Computed values

| Formula | Space group | System | experiment | Functional | Remark | Result |
|---|---|---|---|---|---|---|
| Ba$_{2}$ZrSnO$_{6}$ | P4/mmm, No. 123 | - | - | PBE | - | hole mass (harmonic mean over directions) 1.183 m_e |
| BaLiTeF | P4/nmm, No. 129 | - | - | PW91 | - | hole mass (harmonic mean over directions) 0.636 m_e |
| PbMg$_{3}$S$_{2}$Se$_{2}$ | Cmmm, No. 65 | - | - | RPBE | - | hole mass (harmonic mean over directions) 0.542 m_e |
| MgHgCl$_{2}$Br$_{2}$ | Cm, No. 8 | - | - | PBE+D3(BJ) | doubtful | hole mass (harmonic mean over directions) 1.133 m_e |
| pre-perovskite PbTiO3 | I4/m | - | - | MS2 | - | hole mass (harmonic mean over directions) 1.180 m_e |
| 14H-carborundum | - | +3% biaxial strain in the (0001) plane, other dimensions held | unstrained SiC (α, hexagonal, P63mc): hole mass 1 m_e | GFN1-xTB (tight binding) | - | hole mass (harmonic mean over directions) 0.757 m_e |
| Ga$_{4}$TeSe$_{3}$ | P3m1, No. 156 | at 2 GPa | - | PBE+D3(BJ) | - | hole mass (harmonic mean over directions) 0.139 m_e |
| β-trigermanium tetranitride | - | +1% biaxial strain in the (0001) plane, other dimensions held | - | PBEsol | doubtful | hole mass (harmonic mean over directions) 4.316 m_e |
| HfZr$_{2}$SiO$_{8}$ | Amm2, No. 38 | on the lattice of HfZr2GeO8 | - | r2SCAN+rVV10 | - | hole mass (harmonic mean over directions) 3.197 m_e |
| cadmium dichloride | - | freestanding sheet | - | LDA | - | hole mass (harmonic mean over directions) 0.964 m_e |
| W$_{3}$MoSe$_{8}$ | Pmm2, No. 25 | -1.5% biaxial strain in the (010) plane | - | PBE+D3(BJ) | - | hole mass (harmonic mean over directions) 0.962 m_e; energy relative to the unstrained cell 6.950 meV/atom; mean in-plane stress, positive in tension -3.673 GPa |
| Mg$_{3}$Cd$_{5}$Te$_{8}$ | Amm2, No. 38 | Amm2 order with 54% unlike pairs | - | GLLB-SC | - | hole mass (harmonic mean over directions) 0.318 m_e |